Crystal  Space group  Case  Theory  Mean ε<sub>trans</sub> [%]
InNO<sub>4</sub>  P3<sub>2</sub>21, No. 154  uniaxial [11-20] strain of -3%  DFT (PBE)  0.771